Co₂Ni₅Pd₂ (space group C2/m, No. 12) / r2SCAN+SOC / magnetocrystalline anisotropy K: 0.13 MJ/m³ / magnetic anisotropy energy (MAE): 0.012 meV per magnetic atom / magnetic anisotropy field H_K: 0.35 T / magnetic hardness parameter √(K/(μ₀M_s²)): 0.44 / BH_max limit: 160 kJ/m³
LaCo₂SbN (space group Cmcm, No. 63) / r2SCAN+SOC / magnetocrystalline anisotropy K: 0.17 MJ/m³ / magnetic anisotropy energy (MAE): 0.043 meV per magnetic atom
Zr₄CoAg (space group P4/mmm, No. 123) / r2SCAN+SOC / magnetocrystalline anisotropy K: -0.18 MJ/m³ / magnetic anisotropy energy (MAE): -0.14 meV per magnetic atom
WMnAs₂ (space group Pmn2₁, No. 31) / r2SCAN+SOC / magnetocrystalline anisotropy K: 5.38 MJ/m³ / magnetic anisotropy energy (MAE): 2.2 meV per magnetic atom / magnetic anisotropy field H_K: 24 T / magnetic hardness parameter √(K/(μ₀M_s²)): 4.67 / BH_max limit: 62 kJ/m³
Ag2Cr2SiS6 (space group C2/m) / r2SCAN+SOC / magnetocrystalline anisotropy K: 0.014 MJ/m³ / magnetic anisotropy energy (MAE): 0.0098 meV per magnetic atom
CrVSe3 (space group R-3) / r2SCAN+SOC / magnetocrystalline anisotropy K: -0.30 MJ/m³ / magnetic anisotropy energy (MAE): -0.095 meV per magnetic atom
Ni₂Pt (space group C2/m, No. 12) / r2SCAN+SOC / magnetocrystalline anisotropy K: 1.70 MJ/m³ / magnetic anisotropy energy (MAE): 0.20 meV per magnetic atom / magnetic anisotropy field H_K: 6.8 T / magnetic hardness parameter √(K/(μ₀M_s²)): 2.33 / BH_max limit: 79 kJ/m³
Ni7Pd3 (space group C2/m) / r2SCAN+SOC / magnetocrystalline anisotropy K: 0.15 MJ/m³ / magnetic anisotropy energy (MAE): 0.016 meV per magnetic atom / magnetic anisotropy field H_K: 0.56 T / magnetic hardness parameter √(K/(μ₀M_s²)): 0.65
NbV2Sn (space group P4/mmm) / r2SCAN+SOC / magnetocrystalline anisotropy K: -0.12 MJ/m³ / magnetic anisotropy energy (MAE): -0.026 meV per magnetic atom
V3Cr2Fe (space group P4/mmm) / r2SCAN+SOC / magnetocrystalline anisotropy K: 0.028 MJ/m³ / magnetic anisotropy energy (MAE): 0.0022 meV per magnetic atom
ScAlCr₂S₆ (space group R3, No. 146) / r2SCAN+SOC / magnetocrystalline anisotropy K: -0.0098 MJ/m³ / magnetic anisotropy energy (MAE): -0.0055 meV per magnetic atom
Ni₆IrPd (space group P4/mmm, No. 123) / r2SCAN+SOC / magnetocrystalline anisotropy K: 5.15 MJ/m³ / magnetic anisotropy energy (MAE): 0.43 meV per magnetic atom / magnetic anisotropy field H_K: 17 T / magnetic hardness parameter √(K/(μ₀M_s²)): 3.25 / BH_max limit: 122 kJ/m³
Ti₃Cr₂Ge₃ (space group P6₃/mcm, No. 193) / r2SCAN+SOC / magnetocrystalline anisotropy K: -0.16 MJ/m³ / magnetic anisotropy energy (MAE): -0.062 meV per magnetic atom
Ni6RhZn (space group P4/mmm) / r2SCAN+SOC / magnetocrystalline anisotropy K: -0.016 MJ/m³ / magnetic anisotropy energy (MAE): -0.0013 meV per magnetic atom
V₃Mo₂Pd (space group P4/mmm, No. 123) / r2SCAN+SOC / magnetocrystalline anisotropy K: -0.16 MJ/m³ / magnetic anisotropy energy (MAE): -0.043 meV per magnetic atom
Co₃S₈ (space group R-3, No. 148) / r2SCAN+SOC / magnetocrystalline anisotropy K: 0.027 MJ/m³ / magnetic anisotropy energy (MAE): 0.0092 meV per magnetic atom
potassium hypomanganate (K₃MnO₄) (space group I-42m, No. 121) / r2SCAN+SOC / magnetocrystalline anisotropy K: 0.0007 MJ/m³ / magnetic anisotropy energy (MAE): 0.0006 meV per magnetic atom
NaTlMnBr6 (space group P312) / r2SCAN+SOC / magnetocrystalline anisotropy K: 0.0041 MJ/m³ / magnetic anisotropy energy (MAE): 0.0066 meV per magnetic atom
MnAu₄ (space group C2/m, No. 12) / r2SCAN+SOC / magnetocrystalline anisotropy K: 0.11 MJ/m³ / magnetic anisotropy energy (MAE): 0.062 meV per magnetic atom / magnetic anisotropy field H_K: 0.49 T / magnetic hardness parameter √(K/(μ₀M_s²)): 0.64 / BH_max limit: 70 kJ/m³; vs lab value: MnAu4 (Ni4Mo type (ordered), I4/m): magnetic anisotropy constant 0.3 MJ/m³ (single crystal, 0 K, uniaxial, easy axis c, at absolute zero, twinned crystal, torque method)
VMn₅Si₂ (space group R-3m, No. 166) / r2SCAN+SOC / magnetocrystalline anisotropy K: -0.049 MJ/m³ / magnetic anisotropy energy (MAE): -0.0045 meV per magnetic atom
Fe₄Al₃Si (space group P4/mmm, No. 123) / r2SCAN+SOC / magnetocrystalline anisotropy K: 0.23 MJ/m³ / magnetic anisotropy energy (MAE): 0.067 meV per magnetic atom
Y₂CoPd (space group P4/mmm, No. 123) / r2SCAN+SOC / magnetocrystalline anisotropy K: -0.20 MJ/m³ / magnetic anisotropy energy (MAE): -0.10 meV per magnetic atom
Zr₆Mn₂Au (space group Immm, No. 71) / r2SCAN+SOC / magnetocrystalline anisotropy K: 0.27 MJ/m³ / magnetic anisotropy energy (MAE): 0.15 meV per magnetic atom
CuNiPtS₄ (space group Imma, No. 74) / r2SCAN+SOC / magnetocrystalline anisotropy K: 0.12 MJ/m³ / magnetic anisotropy energy (MAE): 0.087 meV per magnetic atom
K2TcI2Cl4 (space group C2/m) / r2SCAN+SOC / magnetocrystalline anisotropy K: 0.0002 MJ/m³ / magnetic anisotropy energy (MAE): 0.0003 meV per magnetic atom
V₂CrRh₉ (space group P4/mmm, No. 123) / r2SCAN+SOC / magnetocrystalline anisotropy K: 0.15 MJ/m³ / magnetic anisotropy energy (MAE): 0.15 meV per magnetic atom
Cs2LiMoBr6 (space group Fm-3m) / r2SCAN+SOC / magnetocrystalline anisotropy K: -0.0025 MJ/m³ / magnetic anisotropy energy (MAE): -0.0048 meV per magnetic atom
C₁₂H₈MnN₁₀ (space group P-1, No. 2) / r2SCAN+SOC / magnetocrystalline anisotropy K: 0.0085 MJ/m³ / magnetic anisotropy energy (MAE): 0.019 meV per magnetic atom
VCrNi₁₄ (space group P4/mmm, No. 123) / r2SCAN+SOC / magnetocrystalline anisotropy K: 0.57 MJ/m³ / magnetic anisotropy energy (MAE): 0.10 meV per magnetic atom / magnetic anisotropy field H_K: 2.6 T / magnetic hardness parameter √(K/(μ₀M_s²)): 1.52 / BH_max limit: 62 kJ/m³
Sc₂Co₂Si (space group C2/c, No. 15) / r2SCAN+SOC / magnetocrystalline anisotropy K: 0.027 MJ/m³ / magnetic anisotropy energy (MAE): 0.0063 meV per magnetic atom
EuHI (space group P4/nmm) / r2SCAN+SOC / magnetocrystalline anisotropy K: 1.08 MJ/m³ / magnetic anisotropy energy (MAE): 0.50 meV per magnetic atom / magnetic anisotropy field H_K: 2.4 T / magnetic hardness parameter √(K/(μ₀M_s²)): 1.05 / BH_max limit: 243 kJ/m³
Co2VSe4 (space group C2/m) / r2SCAN+SOC / magnetocrystalline anisotropy K: 0.071 MJ/m³ / magnetic anisotropy energy (MAE): 0.018 meV per magnetic atom / magnetic anisotropy field H_K: 0.62 T / magnetic hardness parameter √(K/(μ₀M_s²)): 1.05 / BH_max limit: 16 kJ/m³